* Al7BN8 in Cm, vanadium (V, which isn't a vacancy) on Al's site, an ordered alloy, on the 4b site with 4 N neighbours at a mean 1.90 Å, in the growth that favours it most, with chemical potentials relative to the elements of -1.68 eV for V and -2.23 eV for Al: r2SCAN with HSE06 band edges (remark: the host itself is unstable; the chemical potentials are unsure; an unsure finite-size correction; not checked against measurements) formation energy at the VBM for charge state -3 15.70 eV, formation energy at the VBM for charge state -4 21.07 eV
* gas-phase reaction BiBr3 → BiBr2 + Br: ωB97M(2)//PBE0-D3(BJ) (remark: not checked against measurements) bond dissociation enthalpy (BDE) at 298 K 244.1 kJ/mol